First-principles data

compound	case	theory	remark	result
methylated amorphous SiO2 (a model of SiOCH), with 2.8 Si-CH3 and 1.4 OH per nm²	reaction O-H* + AlH3(NMe3) → O-AlH2(NMe3)* + H2 (AlH3(NMe3) = trihydrido(trimethylamine)aluminium), 1.45 nm² cell	r²SCAN+rVV10	this method missed its lab check on barriers; one patch of a glass that a learned potential made; the slab may have a lower form	activation barrier (from the adsorbed state) 0.48 eV; transition-state energy (relative to the separated reactants) -0.30 eV
Cl/Si(100)-(2×1) at one Cl per dimer atom	reaction Cl* + B2H6 → H* + B2H5Cl, 1.18 nm² cell	ωB97M-V//r²SCAN+rVV10	r2SCAN+rVV10 missed its lab check on barriers	activation barrier (from the adsorbed state) 2.06 eV; transition-state energy (relative to the separated reactants) 1.85 eV
bare TiN(100)	reaction C2H5O* + H2 → EtOH + H* at a full inhibitor layer of ethanol (bound by EtOH → C2H5O* + ½ H2; 6.7 per nm²), 1.78 nm² cell	rev-vdW-DF2//r²SCAN+rVV10	r2SCAN+rVV10 missed its lab check on layers' densities and losses	activation barrier (from the adsorbed state) 0.43 eV; transition-state energy (relative to the separated reactants) 0.47 eV; reaction energy (from the separated reactants to the adsorbed products) 0.42 eV; reaction energy (from the separated reactants to the separated products) 1.97 eV; desorption energy of the gaseous product 1.55 eV
H-covered Si0.5Ge0.5(100) surface (2×1, 1 H on each dimer atom)	etch step (*Ge)2(*GeH)Si(OH) + H2O(g) + H2O(g) → (*Ge)2Si(OH)2 + *GeH2 + H2O(g) (H2O breaking the Si-Ge dimer bond, with a second H2O as the proton's relay), at the Si that starts bonded to O at 1.66, Ge at 2.39, Ge at 2.39 and Ge at 2.46 Å, whose 2.46 Å bond breaks, 1.22 nm² cell	rev-vdW-DF2//r²SCAN+rVV10	r2SCAN+rVV10 missed its lab check on barriers; one random arrangement of the alloy	activation barrier (from the adsorbed state) 0.94 eV; transition-state energy (relative to the separated reactants) 0.09 eV; reverse barrier (from the adsorbed products) 1.12 eV
amorphous Al2O3 (7.2 OH/nm²)	etch step *Al + *OH + HF(g) + H2O(g) → *Al-F + H2O(g) + H2O(g) (HF turning OH into H2O, with H2O as the proton's relay), 1.11 nm² cell	RPBE//r²SCAN+rVV10	not checked against measurements; a lower path may exist; one patch of a glass that a learned potential made; the surface is metastable, as it has a lower form	activation barrier (from the adsorbed state) 0.36 eV; transition-state energy (relative to the separated reactants) -0.37 eV; reverse barrier (from the adsorbed products) 0.28 eV